With r2SCAN meta-GGA, we obtain for a 2D sheet of FeTa2S6 (C2/m) (number of layers: 2) (remark: doubtful) a work function φ of 5.50 eV.
With PET-OMat-S (machine-learned potential), we obtain for La8PdSn2 (C2/m) a formation energy per atom of -0.46 eV atom⁻¹.
Calculations on a sheet of InSb2Te4 (R-3m) (2 layers) with r2SCAN meta-GGA yield an average DOS within approximately ±0.2 eV of the Fermi level of 0.430 states/eV per atom.
Calculations on the Pb2CdSTe2 (11-20) surface (P-3m1) (t_film = 10.8 Å) with r2SCAN+SOC yield an electron affinity χ of 3.97 eV.
With r2SCAN meta-GGA, we obtain for the Ni3Ga2Al (10-10) surface (P-3m1) (t_film = 10.5 Å) an average DOS within approximately ±0.2 eV of the Fermi level of 0.490 states/eV per atom.
With GGA-PBEsol, we obtain for PtNi3 (I4/mmm) a calculated band gap of 0.00 eV.
Calculations on In substituting for Sn (4-fold site) in Ba2Ag4Sn3Bi (P-4m2) (1 in 12) with GGA-PBEsol yield an average DOS within approximately ±0.4 eV of the Fermi level of 0.450 states/eV per atom.
In experiments on CaCO3 (calcite, R-3c), the formation enthalpy is -1206.9 kJ/mol (298 K). With r2SCAN meta-GGA, we obtain for CaCO3 (P-1) a formation energy per atom of -2.45 eV atom⁻¹.
With GGA-PBEsol, we obtain for the PdCu2Sn2 (11-20) surface (P-6m2) (t_film = 8.8 Å) (remark: doubtful) an average DOS within approximately ±0.2 eV of the Fermi level of 0.471 states/eV per atom.
Calculations on K4Bi3SbS4Se4 (Cm) with GGA-PBEsol yield a density of 5.012 g cm⁻³, an average distance from each atom to its closest neighbor of 2.891 Å, a length of lattice vector a of 14.41 Å, a b lattice parameter of 8.286 Å, a c lattice constant of 8.895 Å and a conventional-cell β of 122.7 deg.
Calculations on Ca4Cu (Pm-3m) with GGA-PBEsol (remark: doubtful) yield an average DOS within approximately ±0.4 eV of the Fermi level of 1.053 states/eV per atom.
Calculations on Ag4Ga3 (Fmm2) with GGA-PBEsol yield a volume of 16.7 Å³/atom.
With r2SCAN meta-GGA, we obtain for CdIn15P8As6Sb2 (P1) a length of lattice vector a of 8.486 Å, a b lattice parameter of 8.567 Å and a c lattice constant of 14.28 Å.
Calculations on a neutral Cu vacancy in Cu6NbO8 (Fm-3m) (calculated in a cell of 30 atoms) with HSE06 hybrid DFT yield an average DOS within approximately ±0.4 eV of the Fermi level of 0.276 states/eV per atom.
With HISS, we obtain for the Fe5Co3PdNi (110) surface (P4mm) (t_film = 7.6 Å) a net spin moment of 2.28 μ_B/atom.
Calculations on Zn substituting for Cd (site 1 of 2) in MgCd3Te4 (I-42m) (1 in 12) with r2SCAN meta-GGA yield a length of lattice vector a of 6.533 Å, a c lattice constant of 12.92 Å, an average bond length at the dopant site (4 nearest neighbors) of 2.680 Å and a volume change per atom of -1.265 %.
With HSE06 hybrid DFT, we obtain for a Rh atom occupying an In lattice site (site 1 of 2) in c-In2O3 (1 of 16 replaced) (remark: doubtful: it includes the strain energy of another functional's geometry) a substitution energy of 1.77 eV.
Calculations on the (100) surface of Ti2Ru (I4/mmm) (7.6 Å film) with PET-OMat-S (machine-learned potential) yield a surface formation energy of 2.46 J m-2.
With r2SCAN meta-GGA, we obtain for Co3PtNi2 (C2/m) a net spin moment of 1.24 μ_B/atom.
With HSE06 hybrid DFT, we obtain for a Sn atom occupying a Ge lattice site (site 1 of 2) in SrGe2 (R-3m) (1 of 16 replaced) a calculated HOMO-LUMO gap of 0.000 eV.
With GGA-PBEsol, we obtain for Sb substituting for Sn in Ti3Sn (Pm-3n) (1 in 8) an average DOS within approximately ±0.4 eV of the Fermi level of 1.495 states/eV per atom.
With GGA-PBEsol, we obtain for IrFe3Ru5 (Imm2) a formation energy per atom of 0.08 eV atom⁻¹.
With AM05, we obtain for the Sc4Pt2AgZn (11-20) surface (R-3m) (t_film = 4.7 Å) a work function φ of 2.90 eV.
With PET-MAD-S 1.6 (machine-learned potential), we obtain for Sr2In3GaS8 (P222) a compression modulus of 36 GPa.